First-principles data

When an H atom (of a hydroxyl; nearest O at 0.971 and 1.97 Å; its O has Zn at 2.07 Å (which has 5 O), In at 2.30 Å (5 O)) at interstitial H (charge -1; as a hydroxyl; nearest metals Zn at 2.4 Å, Ga at 2.4 Å, Zn at 2.5 Å, In at 2.7 Å and In at 2.8 Å) in glassy InGaZnO4 is calculated with LAK on r2SCAN geometries (remark: such values missed their lab check, which had only other elements; a learned potential made the glass; metals trap two of the electrons, and in HSE06 such forms are almost never as stable as charge +1), the ²H NMR quadrupolar coupling parameter C_Q is 0.275 MHz and the η (EFG) is 0.04.